Computed values

| Formula | Space group | System | Method | Remark | Result |
|---|---|---|---|---|---|
| TaC | Fm-3m, No. 225 | Ir in solid solution, rich limits set by the pure elements or spontaneous vacancies, ignoring other compounds | RPBE on r2SCAN geometries | the same calculation in r2SCAN missed its lab check | activation energy for Ta-vacancy-mediated diffusion at equilibrium under Ta-rich conditions, referenced to the most stable site 6.55 eV; Q (V_C mechanism, equilibrium, Ta-rich, from the most stable site) 3.71 eV; Q (V_Ta mechanism, equilibrium, C-rich, from the most stable site) 6.14 eV; activation energy for C-vacancy-mediated diffusion at equilibrium under C-rich conditions, referenced to the most stable site 4.96 eV |
| Ta2N | P-31m, No. 162 | La in solid solution, rich limits set by the pure elements or spontaneous vacancies, ignoring other compounds | RPBE on r2SCAN geometries | the same calculation in r2SCAN missed its lab check | activation energy for Ta-vacancy-mediated diffusion at equilibrium under Ta-rich conditions, referenced to the most stable site 5.43 eV; Q (V_Ta mechanism, equilibrium, N-rich, from the most stable site) 4.25 eV |
| TaN | P-62m, No. 189 | Os in solid solution, rich limits set by the pure elements or spontaneous vacancies, ignoring other compounds | PBEsol on r2SCAN geometries | the same calculation in r2SCAN missed its lab check; may not be converged with the cell's size; this route is in doubt | activation energy for Ta-vacancy-mediated diffusion at equilibrium under Ta-rich conditions, referenced to the most stable site 6.41 eV; Q (V_Ta mechanism, equilibrium, N-rich, from the most stable site) 3.73 eV |
| Ta2C | P-3m1, No. 164 | Sc in solid solution, rich limits set by the pure elements or spontaneous vacancies, ignoring other compounds | RPBE on r2SCAN geometries | the same calculation in r2SCAN missed its lab check | activation energy for Ta-vacancy-mediated diffusion at equilibrium under Ta-rich conditions, referenced to the most stable site 8.19 eV; Q (V_Ta mechanism, equilibrium, C-rich, from the most stable site) 7.20 eV |